[DFT-r2SCAN] amorphous InGaZnO4, Zn atom (neighbours O at 1.93, 2.06, 2.11 and 2.44 Å; H at 1.71 Å; nearest metal Zn at 2.72 Å; 1.71 Å from the defect) at an O vacancy holding two H (charge 0; as two H on metals; the missing O was bonded to 2 In, 1 Ga and 1 Zn; nearest metals Ga at 2.1 Å, In at 2.2 Å, Zn at 2.3 Å, In at 2.5 Å and Zn at 3.2 Å) (remark: not checked against measurements; a learned potential made the glass; with the core hole its sign may differ): initial-state chemical shift of the Zn 1s binding energy from its mean in the defect-free film = -0.10 eV, Zn 1s binding energy shift without final-state effects, relative to the same atom in the absence of the defect = 0.01 eV